First-principles data

DFT-PBEsol run on TaHf (R-3m) finished: V/N = 20 Å3/atom
DFT-PBEsol run on Al3Ga3Pd4La2 (P6/mmm) finished: V/N = 18 Å3/atom
Stillinger-Weber (force field) run on HgZnTe2 (R3m) finished: V/N = 31 Å3/atom
SevenNet-l3i5+D3(BJ) (machine-learned potential) run on 3R-MoSSe (R3m) finished: V/N = 18 Å3/atom